Calculated properties

r²SCAN run on Cu2Fe2Zr3P4 (P-3m1) finished: Zr 4d orbital occupancy per atom = 3.3, centre of gravity of the occupied Zr 4d states with respect to the Fermi energy = -3.14 eV, Fe 3d orbital occupancy per atom = 6.9, centre of gravity of the occupied Fe 3d states with respect to the Fermi energy = -2.64 eV, Cu 3d orbital occupancy per atom = 9.5, centre of gravity of the occupied Cu 3d states with respect to the Fermi energy = -4.85 eV
r²SCAN run on GaSr4ON3 (Pbca) finished: Ga 4s orbital occupancy per atom = 0.9, Ga 4s-band center vs. VBM (occupied states) = -7.36 eV, Ga 4p orbital occupancy per atom = 1.3, Ga 4p-band center vs. VBM (occupied states) = -2.60 eV, O 2p orbital occupancy per atom = 5.4, O 2p-band center vs. VBM (occupied states) = -2.64 eV
r²SCAN+rVV10 run on U3Tl2CsSe8 (Cm) finished: U 5f orbital occupancy per atom = 2.8, centre of gravity of the occupied U 5f states with respect to the Fermi energy = -0.95 eV, Se 4p orbital occupancy per atom = 4.4, centre of gravity of the occupied Se 4p states with respect to the Fermi energy = -2.33 eV
r²SCAN run on UO2(HSO4)2 (P21/c) finished: S 3p orbital occupancy per atom = 1.3, S 3p-band center vs. VBM (occupied states) = -6.33 eV, O 2p orbital occupancy per atom = 4.7, O 2p-band center vs. VBM (occupied states) = -2.77 eV
r²SCAN run on Ga3Au4AgBa2 (P-4m2) finished: Ba 5p orbital occupancy per atom = 6.0, centre of gravity of the occupied Ba 5p states with respect to the Fermi energy = -13.71 eV, Ag 4d orbital occupancy per atom = 9.9, centre of gravity of the occupied Ag 4d states with respect to the Fermi energy = -4.75 eV, Au 5d orbital occupancy per atom = 9.7, centre of gravity of the occupied Au 5d states with respect to the Fermi energy = -4.83 eV
r²SCAN run on WNb4Ta3 (P4/mmm) finished: Ta 5d orbital occupancy per atom = 3.9, centre of gravity of the occupied Ta 5d states with respect to the Fermi energy = -1.67 eV, Nb 4d orbital occupancy per atom = 4.3, centre of gravity of the occupied Nb 4d states with respect to the Fermi energy = -1.80 eV, W 5d orbital occupancy per atom = 4.9, centre of gravity of the occupied W 5d states with respect to the Fermi energy = -1.89 eV
r²SCAN+rVV10 run on Fr6H5I (C2/m) finished: H 1s orbital occupancy per atom = 1.6, H 1s-band center vs. VBM (occupied states) = -0.41 eV, I 5p orbital occupancy per atom = 5.7, I 5p-band center vs. VBM (occupied states) = -2.08 eV
r²SCAN run on MgZn3S4 (Pm) finished: Zn 3d orbital occupancy per atom = 10, Zn 3d-band center vs. VBM (occupied states) = -5.91 eV, S 3p orbital occupancy per atom = 5.3, S 3p-band center vs. VBM (occupied states) = -2.24 eV
r²SCAN run on Ga2In6Mg3 (I4/mmm) finished: Ga 4p orbital occupancy per atom = 2.5, centre of gravity of the occupied Ga 4p states with respect to the Fermi energy = -3.15 eV
r²SCAN+rVV10 run on K3TlCe2S6 (C2/m) finished: Ce 4f orbital occupancy per atom = 1.0, Ce 4f-band center vs. VBM (occupied states) = -1.42 eV, S 3p orbital occupancy per atom = 4.7, S 3p-band center vs. VBM (occupied states) = -2.02 eV
r²SCAN run on PuCe2N4 (Pbam) finished: Ce 5d orbital occupancy per atom = 1.6, Ce 5d-band center vs. VBM (occupied states) = -3.15 eV, Ce 4f orbital occupancy per atom = 0.9, Ce 4f-band center vs. VBM (occupied states) = -1.83 eV, Pu 6d orbital occupancy per atom = 1.6, Pu 6d-band center vs. VBM (occupied states) = -3.25 eV
r²SCAN run on RuZr3Sc3Te2 (P-62m) finished: Sc 3d orbital occupancy per atom = 1.9, centre of gravity of the occupied Sc 3d states with respect to the Fermi energy = -1.53 eV, Zr 4d orbital occupancy per atom = 3.1, centre of gravity of the occupied Zr 4d states with respect to the Fermi energy = -1.70 eV, Ru 4d orbital occupancy per atom = 7.3, centre of gravity of the occupied Ru 4d states with respect to the Fermi energy = -2.65 eV